DFT results

Compound; Case; Theory; Remark; Result
amorphous In-Ga-Zn oxide (In:Ga:Zn = 5:1:6); "O atom (neighbours Zn at 1.96 Å (which has 4 O), Zn at 2.02 Å (4 O), In at 2.09 Å (4 O), Zn at 2.10 Å (4 O); 2.3 Å from the defect) at an O vacancy (charge 0; the missing O was bonded to 2 In and 2 Zn; nearest metals Zn at 2.1 Å, In at 2.3 Å, Zn at 2.3 Å, In at 2.5 Å and Zn at 2.9 Å)"; LAK on r²SCAN geometries; "such values missed their lab check; a learned potential made the glass; it may ionize in a larger cell"; "¹⁷O quadrupole coupling constant (C_Q) -2.05 MHz; EFG asymmetry parameter η 0.32"
BH3* + F* → BH2* + HF* on Ru(0001); -; harmonic transition-state theory on optB88-vdW//rev-vdW-DF2; the same calculation in rev-vdW-DF2 missed its lab check on barriers; "log10 of the site-normalized forward rate constant in s⁻¹ at unit coverages, 200 °C 2.0; log10 of the site-normalized forward rate constant in s⁻¹ at unit coverages, 300 °C 3.9; log10 of the site-normalized forward rate constant in s⁻¹ at unit coverages, 400 °C 5.3; log10 kb (s⁻¹ per site, unit coverages) at 300 °C 10.3"
GaN (gallium nitride); Pt incorporated on the Ga sublattice, charge 0, spin 3/2, about C3v symmetry, nucleus: Ga with 4 N at 1.93 to 1.95 Å, 3.2 Å from the atom with the most spin, mean of 3 alike; r²SCAN on HSE06 geometries; the sign means little, as η is near 1; ⁶⁹Ga quadrupole coupling constant 4.83 MHz
AlMe3 adsorbed on TiN(111), with a full layer of NH in the places of the next N; coverage 1.08 × 10¹⁴ cm⁻², molecular state; vdW-DF2; an idealized termination; minimum Al-N distance between adsorbate Al and surface N 2.17 angstrom
reaction Al(Me-amd)* → Al* + Me-amd* on Al-terminated θ-CuAl2(001) precovered with 10.9 Al per nm²; 1.46 nm² cell, Me-amd: N,N'-dimethylacetamidinate; rev-vdW-DF2; "this method missed its lab check on clean surfaces' barriers; the surface itself rearranges; the saddle has no imaginary mode on a rigid slab"; energy barrier for the surface reaction from the adsorbed initial state 0.60 eV
t-HfO2; C incorporated on the O sublattice; r²SCAN; -; "nearest-neighbour distance dNN of C (neighbour: O), charge +6 1.28 angstrom; off-center displacement of C (charge state +6) 1.99 angstrom; nearest-neighbour distance dNN of C (neighbour: Hf), charge -2 2.07 angstrom; off-center displacement of C (charge state -2) 0.22 angstrom"
Si-terminated Ge(001)-(2×1), clean apart from the reaction site, with Si as the top atomic layer; reaction H* + H* → H2(g) (recombinative desorption) at neighbouring atoms of two dimers in one row (Si-H and Si-H), 2.56 nm² surface cell; r²SCAN+rVV10; "a bare dimer is flat rather than buckled in some state; a state with two lone dangling bonds may have a lower, spin-polarized form"; zero-point vibrational contribution to the energy of reaction to the separated products -0.16 eV
amorphous In-Ga-Zn oxide (In:Ga:Zn = 2:1:1); In atom (bonded to 6 O at 2.09 to 2.35 Å), defect-free, quenched sample 5; r²SCAN with semicore states; "such values missed their lab check, which had only other elements; a learned potential made the glass; the sign means little, as η is near 1"; C_Q(¹¹⁵In) 184 MHz